DFT results

We ran r²SCAN+U on FeO6ScSr3 (R-3c) and found that its vibrational free energy (50 K) is 54 meV/atom, its vibrational free energy (100 K) is 52 meV/atom, its vibrational free energy (200 K) is 42 meV/atom, its vibrational free energy (298 K) is 23 meV/atom, its vibrational free energy (600 K) is -74 meV/atom and its vibrational free energy (1000 K) is -259 meV/atom.
When Br3ClI4Rb8 (R-3m) is calculated with r²SCAN+rVV10, the vibrational free energy (50 K) is 10 meV/atom, the vibrational free energy (100 K) is -1 meV/atom, the vibrational free energy (200 K) is -39 meV/atom, the vibrational free energy (298 K) is -90 meV/atom, the vibrational free energy (600 K) is -290 meV/atom and the vibrational free energy (1000 K) is -616 meV/atom.